Calculated properties

Formula & Symmetry & Functional & Computed band gap [eV] \\
\hline
monoclinic potassium orthomolybdate & C2/m, monoclinic & DD-r2SCANH with spin-orbit coupling & 8.14 \\